Simulation summary

r2SCAN predicts that W substituting for Al at the Σ7 (321)[-111] symmetric tilt grain boundary in CsCl-type NiAl (solute at the most compressed Al site of the GB, 1 atom per 0.92 nm²) (remark: not checked against measurements) has a segregation energy from substitutional solution in the NiAl bulk (negative when the solute is bound) of 0.16 eV.
RPBE+D4 gives substitutional P on the Al sublattice at the NiAl(110)/bilayer graphene coincidence interface (solute coverage of one atom per 1.04 nm², surface unit cells matched 9:20, relative rotation 30°, 0.8% and -1.2% strain on graphene) (remark: not checked against measurements; an idealized interface, with no sites tried inside the graphene) an E_seg,min (from a substitutional site in bulk NiAl, negative if bound) of -0.94 eV.
PBEsol gives substitutional W_Ni at the coincidence boundary between NiAl (110) and bcc Ta (110) (one solute per 0.70 nm² of interface, lattice-matched at 2:3 surface cells with a 0° twist, mismatch strain of 0.1% and 0.1% taken up by Ta) (remark: not checked against measurements; an idealized interface, with no sites tried inside the Ta) an E_seg,min (from a substitutional site in bulk NiAl, negative if bound) of -0.89 eV.
r2SCAN predicts that Al-site Co at the commensurate NiAl(110)/3C-SiC(111) heterointerface, Si-terminated on the SiC side (one impurity atom per 1.16 nm², near-coincidence match of 10:14 surface cells, in-plane rotation 10.9°, misfit accommodated by straining SiC 1.4% and -0.6%) (remark: not checked against measurements; an idealized interface, with no sites tried inside the SiC) has an E_seg,min (from a substitutional site in bulk NiAl, negative if bound) of -0.30 eV.
r2SCAN gives Cu-for-Ni substitution at the NiAl(110)‖w-AlN(000-1) (N-terminated) coincidence interface (one impurity atom per 0.93 nm², near-coincidence match of 8:11 surface cells, in-plane rotation 12.4°, misfit accommodated by straining AlN 3.7% and -2.7%) (remark: not checked against measurements; an idealized interface, with no sites tried inside the AlN) an E_seg,min (from a substitutional site in bulk NiAl, negative if bound) of -0.56 eV.